Calculated properties

- NiAl (#164), on the lattice of TiAl: rev-vdW-DF2 density of states within about 0.2 eV of the Fermi level 0.770 states/eV per atom, mean Fermi velocity 3.774 10⁵ m/s
- Sc2InAlO6 (#146), at 4 GPa: DFT-PBEsol lowest optical phonon at the zone centre (negative if imaginary) 169.7 cm⁻¹, mean electronic relative permittivity 4.463, long-wavelength refractive index (mean over directions) 2.113, birefringence (extraordinary less ordinary index) -0.063
- 3R-La2Ni7, +1% biaxial strain in the (0001) plane: PET-MAD-S 1.6 (machine-learned potential) energy relative to the unstrained cell 1.945 meV/atom, mean in-plane stress, positive in tension 2.111 GPa
- GaAl2N3 (#71): DFT-PBEsol (remark: without LO-TO splitting) highest zone-center phonon frequency 645 cm-1
- PtNiSi2 (#31): DFT-PBE volume 13.9 Å³/atom
- RuNbN2 (#166): DFT (LDA) density 9.477 g/cm³, mean distance to the nearest neighbour 2.130 Å, lattice constant a 3.191 Å, lattice constant c 13.23 Å, mean distance from the Ru site to its 6 nearest neighbours 2.112 Å
- NiPt3Al6 (#156): PET-OMat-S (machine-learned potential) shear modulus (Hill average) 74.04 GPa, Young's modulus (Hill average) 189.8 GPa, elastic constant C11 231.3 GPa, elastic constant C12 101.0 GPa, elastic constant C13 91.25 GPa, elastic constant C33 278.2 GPa
- WMoSi4 (#67): DFT-PBEsol formation energy -0.53 eV/atom